First-principles data

| Compound | Space group | System | Method | Remark | Zr-91 spin-dipolar hyperfine constant A_dip (A∥ = A_iso + 2A_dip) [MHz] |
|---|---|---|---|---|---|
| ordered Hf₀.₅Zr₀.₅O₂ | No. 7 | Mn-for-Hf substitution (Mn_{Hf}), polar orthorhombic phase, Hf and Zr in alternate (001) planes, charge -1, spin 2, about C1 symmetry, nucleus: Zr with 7 O at 2.04 to 2.25 Å, 3.37 Å from the atom with the most spin | DD-PBE0 on HSE06 geometries | hardly checked against measurements for such a metal; the isotropic part lacks core polarization | -0.28 |
| monoclinic ZrO₂ | - | vacancy–Nb complex (Vac_{O}–Nb_{Zr}), charge 0, spin 1/2, on the O site with 4 Zr at a mean 2.21 Å, about C1 symmetry, nucleus: Zr with 7 O at 2.05 to 2.28 Å, 3.41 Å from the atom with the most spin | PBEsol on HSE06 geometries | hardly checked against measurements for such a metal; the isotropic part lacks core polarization | -0.52 |
| ZrSiO4 | I41/amd | N on O's site next to P on Si's site, charge +1, spin 1/2, about Cs symmetry, nucleus: Zr with 7 O at 2.09 to 2.30 Å and 1 N at 2.26 Å, 2.26 Å from the atom with the most spin | r²SCAN on HSE06 geometries | the isotropic part lacks core polarization; in a test radical the isotropic part was over 25% off the all-electron value | 1.05 |
| monoclinic HfO2 | P21/c | Sc on Hf's site next to Zr on Hf's site, charge +1, spin 1, about C1 symmetry, nucleus: Zr with 7 O at 2.04 to 2.28 Å, part of the defect, 4.53 Å from the atom with the most spin | DD-PBE0 on HSE06 geometries | the isotropic part lacks core polarization | -0.09 |